(112̄0) In₂CS surface (R3m, No. 160), 3.8 Å thick | DFT (LDA) | ionization potential: 5.42 eV
rock-salt ZnO (Fm-3m), (001) surface, 12.8 Å film | PBE0@PBE | E_vac − E_CBM: 3.63 eV [lab value: ZnO (P63mc): electron affinity = 4.17 eV (conduction band minimum relative to vacuum)]
V₂HfNbO₈ (C222, No. 21) | DFT-PBEsol | calculated Eg: 0.00 eV
TaWS2Se2 (Cm) | DFT (LDA) (remark: doubtful) | electronic DOS in a window of about ±0.4 eV centered on the Fermi energy: 0.450 states/eV per atom
MoTi₃N₂ (Imm2, No. 44) | PET-MAD-S 1.6 (machine-learned potential) | atomic volume: 12.3 Å3/atom
ordered HfGe₀.₅Si₀.₅O₄ (I4̄m2, No. 119), neutral vacant oxygen site (next to 1 Ge), 36-site supercell | DFT-PBEsol | largest atomic shift in the host crystal: 0.433 Å
(1 0 0) ordered PtSn₀.₅Si₀.₅ surface (Pmn2₁, No. 31), 7.2 Å thick | DFT-r2SCAN | work function φ: 4.69 eV
Au2AgPd (P-6m2), (11-20) surface, 8.7 Å film | EAM (force field) | surface energy: 1.27 J/m²
(112̄0) NaK₂Cl₃ surface (P3̄m1, No. 164), 4.3 Å thick | DFT-PBE | ionization potential: 6.14 eV
ordered BeSe₀.₇₅S₀.₂₅ (P4̄3m, No. 215) | PET-OMAD-S (machine-learned potential) | frequency of the highest optical mode at Γ in the computed cell: 613.6 cm^-1 | alloy formation enthalpy from the F4̄3m parent compounds BeSe and BeS: 10.80 meV atom⁻¹
ordered KTa₀.₅Nb₀.₅O₃ (P4/mmm, No. 123), neutral vacant oxygen site (next to 2 Ta), 30 atoms per supercell, pure elements as reference | DFT-PBEsol | formation enthalpy: 5.76 eV
GeAs, aluminum on the germanium site (site 3 of 3) in a sheet, 8.33% Al-doped | DFT-PBEsol | work function φ: 5.30 eV
PdSe2 (Pa-3), (001) surface, 6.2 Å film | SevenNet-l3i5 (machine-learned potential) | surface energy: 0.03 J/m²
A15 GaNb₃, indium on the gallium site, 1-in-8 replacement | SevenNet-l3i5 (machine-learned potential) | ΔE_sub: 0.74 eV
(0 1 0) ordered Mg₀.₂₅Zn₀.₇₅O surface (Cm, No. 8), 6.5 Å thick | PBE0@PBE | ionization potential: 7.79 eV
MoSSe (P3m1), Sb substituting for Mo (site 4 of 4), 8.33% Sb | vdW-DF-C09 (remark: doubtful) | net spin magnetic moment per cell: 0.320 μB | highest spin moment of any atom: 0.116 μB
TaNbTe2Se2, sheet | DFT-PBEsol | electronic DOS in a window of about ±0.4 eV centered on the Fermi energy: 0.693 states/eV per atom
ordered CdS₀.₅Se₀.₅ (P4/mmm, No. 123) | DFT-PBEsol | a-axis length: 3.906 Å | lattice constant c: 5.529 Å | mass per unit volume: 6.611 g cm⁻³ | average nearest-neighbor distance: 2.762 Å | shortest nearest-neighbor distance: 2.762 Å
AlRuNb₄C₂ (P3̄m1, No. 164) | DFT-PBEsol | electronic DOS in a window of about ±0.4 eV centered on the Fermi energy: 0.493 states/eV per atom
(1 0 1) Re₂B surface (I4/mcm, No. 140), 7.0 Å thick | PET-OMAD-S (machine-learned potential) | surface energy: 3.37 J/m²
3R-MoS₂, free-standing 2D crystal, 1-layer slab | DFT (LDA) | calculated Eg: 1.80 eV
GeSb₂STe₃ (R3m, No. 160), gold on the germanium site, 1-in-4 replacement | r2SCAN+rVV10 | a-axis length: 4.154 Å | ⟨dNN⟩ (dopant site, 3-fold coordination): 2.626 Å | relative change in volume per atom: -0.141 %
B33 ZrNi (Cmcm), (001) surface, 10.0 Å film | DFT-PBE | surface energy: 1.85 J/m²
Na6ZnSn2 (C2/m), (010) surface, 8.2 Å film | DFT-PBE | work function φ: 3.14 eV
SnO2 (P3221), (0001) surface, 10.6 Å film | HSE06@PBE | calculated Eg: 3.30 eV [lab value: bulk SnO2 (rutile, P42/mnm): band gap = 3.7 eV (0 K)]
ordered Hf₀.₅Zr₀.₅Se₁.₂₅S₀.₇₅, free-standing 2D crystal | DFT-PBEsol | E_vac − E_CBM: 5.19 eV
(0 0 1) K2NiF4-type SnBa₂O₄ surface, 19.9 Å thick | vdW-DF-cx | calculated Eg: 2.32 eV
Nb (Im3̄m, No. 229), substitutional tantalum atom, 1-in-32 replacement | DFT-PBE | ΔE_sub: -0.02 eV
Sc4Sb4SeS5Te6, sheet | DFT-PBE (remark: doubtful) | E_vac − E_CBM: 4.69 eV
CoNi (Fd-3m), (001) surface, 5.2 Å film | DFT-PBEsol | magnetic moment per atom: 1.26 Bohr magnetons per atom
LaRbS₂ (R3̄m, No. 166), neutral vacant sulfur site, -2% biaxial (0001) strain, 28-atom supercell, elemental reference states | PBE+D4 (remark: doubtful: it includes the strain energy of another functional's geometry) | formation enthalpy: 5.04 eV
(1 0 0) ε-SnAg₃ surface, 9.6 Å thick | DFT-PBE | work function φ: 4.46 eV